Calculated properties

Crystal  Space group  Method  Density of states within about 0.2 eV of the Fermi level [states/eV per atom]  Mean Fermi velocity [10⁵ m/s]
Ni2CuSn  Fm-3m  HSE06  0.355  9.471